Computed values

- LaLuNb₂O₈ (space group P2), neutral lithium interstitial, 24-atom supercell: r2SCAN meta-GGA maximum host-atom displacement 0.227 angstrom
- Y2IrRh (space group P4/mmm), Au substituting for Rh, 1 in 8: HSE06 hybrid DFT near-Fermi-level density of states (DOS, window half-width ≈ 0.4 eV) 0.360 states/eV per atom
- (001) O₄SbSc surface (space group P2₁/c), t_film = 10.5 Å: r²SCAN+D3(BJ) conduction band minimum below the vacuum level 4.39 eV
- Se₃V₂ (space group C2/m), neutral selenium vacancy defect (site 1 of 3), 30-atom cell, V-rich growth conditions: r2SCAN meta-GGA (remark: doubtful: it includes the strain energy of another functional's geometry) energy of formation 1.61 eV
- 4H-metallic silver, lithium substitutional (site 2 of 2), 1 of 36 replaced: DFT (PBEsol) near-Fermi-level density of states (DOS, window half-width ≈ 0.4 eV) 0.281 states/eV per atom
- Mo5S3Se7 (space group Cm): DFT-LDA theoretical widest band gap in the vicinity of the Fermi level 0.810 eV, theoretical HOMO-LUMO gap 0.810 eV
- RuRhNi2Cu8 (space group I4/mmm): DFT (PBEsol) near-Fermi-level density of states (DOS, window half-width ≈ 0.4 eV) 0.900 states/eV per atom, spin polarization around the Fermi energy -1.45 %, highest phonon frequency at q = 0 for the cell used in the calculation 276.8 cm-1, maximum spin magnetic moment on a single atom 0.518 μ_B, formation energy referenced to the P4/mmm phases of RhNiCu₄ and RuNiCu₄ 14.41 meV per atom
- Mo₆PS₇Sr (space group R3̄), well-separated dopants: TM near-Fermi-level density of states (DOS, window half-width ≈ 0.4 eV) 0.498 states/eV per atom